r2SCAN+rVV10 on rev-vdW-DF2 geometries gives an ordered monolayer of the alkyne C10H18 (R-C≡CH → RCC* + ½ H2, R = octyl) on unmodified copper (111) (remark: not checked against measurements; a small difference, which magnifies errors) a reaction energy per added molecule (on going from 3.64 to 4.55 per nm², negative if favourable) of -1.2 eV and a reaction energy per added molecule (on going from 4.55 to 5.21 per nm², negative if favourable) of -1.8 eV.

CCSD(T)//ωB97X-D3(BJ) predicts that the gas-phase dissociative electron attachment e⁻ + SiMeBr2 → SiBr2 + CH3⁻ (remark: not checked against measurements) has a thermochemical threshold energy at 0 K of 1.96 eV.

r2SCAN+rVV10 gives vacancy-compensated Ba-doped Hf0.5Zr0.5O2 (monoclinic, P21/c) with 3.12% Ba on cation sites and 1.56% vacancies on O sites (Zr16Hf15BaO63 SQS supercell, one configuration, matched to the polar phase's (001) plane at -1% biaxial strain, own lowest-energy orientation) a density of 8.001 g/cm³ and an effective polar phonon frequency of 350 cm-1.

r2SCAN ΔSCF on r2SCAN+rVV10 geometries gives an N atom (in BClH2N; bonded to 2 H and B; donating an H bond to N) of the adsorbed product of the step N-BCl2* + NH3 → N-BCl(NH2)* + HCl (earlier: BCl3 binds at N-H and loses Cl as HCl) on β-Si3N4(0001) with 6.0 NH2 and 6.0 NH per nm² (coverage 0.67 per nm²) (remark: not checked against measurements; the product may have lower forms) a core-level N 1s binding-energy shift (relative to N bonded to 3 H in gaseous NH3) of -2.98 eV, an initial-state part of the N 1s shift (relative to N bonded to 3 H in gaseous NH3) of -0.77 eV and a final-state (screening) part of the N 1s shift (relative to N bonded to 3 H in gaseous NH3) of -2.21 eV.

r2SCAN+rVV10 predicts that a surface O atom (bonded to Si, and to Si of the adsorbate; level with the adsorbate-free surface's top heavy atom) beside reacted SiPh(OMe)3 (split into C8H11O2Si (on O) and CH3O (on Si)) on dried a-SiO2 with strained, exposed Si atoms and 1.4 free OH groups per nm² (surface concentration Γ = 0.69 nm⁻²) (remark: one small patch, and a learned potential made the glass; the surface is metastable, as it has a lower form; other products may be lower) has a bond length O-Si of 1.60 Å and a bond length O-Si (to the adsorbate) of 1.63 Å.

PBEsol gives a supported Cu_4 cluster on bare MgO(100) (unreacted on the surface) (remark: the same calculation in r2SCAN+rVV10 missed its lab check; the flat form isn't level) an energy of the heaped or upright form less the flat-lying form of -0.14 eV.

RPBE on r2SCAN+rVV10 geometries predicts that a short-circuited SrRuO3/PbTiO3/SrRuO3 (001) capacitor with a tetragonal P4mm film and RuO2-terminated electrodes (17 cation planes thick, ending in PbO, cubic perovskite SrRuO3 strained to fit the film, abrupt single-domain model, with Sr in place of all the outermost cations at its top interface, at the bottom electrode) (remark: the same calculation in r2SCAN+rVV10 missed its lab check; carriers spilled into the film in r2SCAN+rVV10, so barriers and fields reflect a pinned band edge, not the interface; sensitive to spin; a band edge is near the Fermi level in r2SCAN+rVV10, so carriers may spill into the film; includes any change in the interface's bonding) has a change in the electron barrier on polarization switching (pointing away from the electrode minus toward it) of 0.93 eV.

PBE0-D3(BJ) predicts that the gas-phase reaction cyclo[C(CH3)(SiCl3)CHCHCHCH] → cyclo[C(CH2)CHCHCHCH] + SiHCl3 (remark: not checked against measurements) has a reaction enthalpy at 298 K of 143.4 kJ/mol and a reaction entropy at 298 K and 1 bar of 171 J/(mol K).

LDA predicts that zinc- and zirconium-codoped wurtzite AlN, with 8.33% and 8.33% of cation sites occupied, respectively ((0001) film, biaxial strain ε = +2%, one Al40Zn4Zr4N48 quasirandom cell, no domain walls) (remark: not checked against measurements) has a piezoelectric constant e33 of 2.47 C/m², a piezoelectric constant e31 of -0.61 C/m², a piezoelectric constant e15 of -0.23 C/m² and a piezoelectric constant e31,f of a clamped film of -1.78 C/m².

B3LYP-D4/C-PCM predicts that the second intermediate in the aqueous cleavage of the Si-N bond of Si(NH2)-NH at a corner of the cage Si4(NH)6, whose other corners bear H (a cluster model of silicon nitride) by F⁻ (3 further explicit waters, etchant at 1 mol/L, associative path; at this point: adduct) has a Si-N distance (bond to the leaving group) of 1.775 Å, a Si-F distance (new bond) of 1.728 Å and an angle between the new bond and the bond to the leaving group of 93 degrees.

rev-vdW-DF2 gives the reaction iPr-dad* → CH3CH(CH3)NCHCHNC(CH3)CH3* + H* on Al/Co-terminated CoAl(110) (iPr-dad: 1,4-diisopropyl-1,4-diazabutadiene) (remark: not checked against measurements) a reaction energy (each species adsorbed separately) of -0.17 eV.

RPBE//r2SCAN+rVV10 predicts that the reaction In* + 3 F* + 2 Sn(acac)2(g) → In vacancy + InF(acac)2(g) + 2 SnF(acac)(g) at a top In atom (originally bonded to 6 F) on InF3 (01-12) surface (1.17 nm² surface cell) (remark: r2SCAN+rVV10 missed its lab check on which materials etch) has an overall reaction energy per atom removed of 1.51 eV.